{"formula": "trigonal ScIn2Al3N6", "sg": "P31m", "xc": "PET-OMat-S (machine-learned potential)", "shear sound speed (polycrystalline) [km/s]": 3.973, "ΘD (elastic) [K]": 560.7}
{"formula": "hexagonal TiPdGe", "sg": "P-62m", "case": "(10-10) facet, 3.8 Å thick film", "xc": "DFT-PBEsol", "surface energy [J/m^2]": 1.9}
{"formula": "tetragonal CaMnFeP2", "sg": "I-4m2", "xc": "PET-OMat-S (machine-learned potential)", "cell volume per atom [A^3/atom]": 15}
{"formula": "B2 CsI", "case": "(110) facet, 12.7 Å thick film", "experimental value": "CsI (Pm-3m): ionisation energy = 6.4 eV (photoemission threshold)", "xc": "DFT-PBEsol", "VBM depth below vacuum [eV]": 5.0}
{"formula": "monoclinic Mg2ZnCd5O8", "sg": "Pm", "xc": "DFT-PBEsol", "formation energy [eV atom⁻¹]": -1.5}
{"formula": "orthorhombic TaTi3Si4", "sg": "Pmmm", "case": "neutral titanium on the silicon site (TiSi) (site 2 of 2), 32-atom host supercell", "xc": "DFT-PBE", "average displacement of first-nearest-neighbor atoms away from the defect site [angstrom]": -0.013, "largest host-atom relaxation distance [angstrom]": 0.178}
{"formula": "orthorhombic MgGeN2", "case": "(100) facet, 13.7 Å thick film", "xc": "DFT-PBEsol", "EA [eV]": 3.5}
{"formula": "MnCoAl2", "case": "(110) surface slab, thickness ≈ 8 Å, Sn substituted for the outermost Al", "xc": "optB86b-vdW", "net spin moment [μ_B/atom]": 0.5}
{"formula": "hexagonal MgIn5", "sg": "P-62m", "case": "(10-10) facet, 15.1 Å thick film", "xc": "DFT-r2SCAN", "remark": "doubtful: it includes the strain energy of another functional's geometry", "surface energy [J/m^2]": 0.3}
{"formula": "trigonal VAlSb", "sg": "P3_112", "xc": "TPSS", "density of states N(E) averaged over approximately EF ± 0.4 eV [states/eV per atom]": 0.547, "spin polarization P close to the Fermi level [%]": 11.48, "largest local magnetic moment (spin contribution) [Bohr magnetons]": 0.585}
{"formula": "CdO", "case": "(10-10) surface slab, thickness ≈ 12 Å, Cu substituted for the outermost Cd", "xc": "DFT-r2SCAN", "net spin moment [μ_B/atom]": 0.1}
{"formula": "CsLaZnTe3", "sg": "Cmcm", "experimental value": "band gap = 2.12 eV (orthorhombic, approximate)", "xc": "DFT-HSE06", "calculated bandgap [eV]": 2.3}
{"formula": "rhombohedral CdSnPSb", "sg": "R3m", "case": "(11-20) facet, 4.4 Å thick film", "xc": "DFT-PBE", "EA [eV]": 4.2}
{"formula": "rhombohedral Ge3Si3N8", "sg": "R-3m", "case": "neutral germanium on the silicon site (GeSi) (6-fold site), 28-site supercell, all Δμ = 0 relative to the elemental phases", "xc": "DFT-PBE", "formation enthalpy [eV]": 2.3}
{"formula": "D019 NbCo3", "experimental value": "NbCo3 (phase not stated): formation enthalpy = -14.1 kcal/mol (298 K)", "xc": "DFT-PBE", "formation energy [eV atom⁻¹]": -0.2}
{"formula": "rhombohedral PtZnGa2Al2", "sg": "R3m", "xc": "DFT-r2SCAN", "density of states N(E) averaged over approximately EF ± 0.4 eV [states/eV per atom]": 0.308}